DFT results

According to HSE06+SOC, electrons in epsilon-VO(PO₄) (Cc) has a maximum PF/τ at room temperature of 14 ×10¹⁰ W/(m K² s), a maximum PF/τ at 600 K of 26 ×10¹⁰ W/(m K² s) and a maximum PF/τ at 900 K of 30 ×10¹⁰ W/(m K² s).
At the HSE06+SOC level, holes in fibrous red phosphorus (P) shows a maximum PF/τ at room temperature of 9.6 ×10¹⁰ W/(m K² s), a maximum PF/τ at 600 K of 18 ×10¹⁰ W/(m K² s) and a maximum PF/τ at 900 K of 22 ×10¹⁰ W/(m K² s).